DFT results

Calculations on the Ti4C2PSe(11-20) surface (space group P-6m2) (film 4.8 angstroms in thickness) with DFT-PBEsol yield a calculated bandgap energy of 0.00 eV.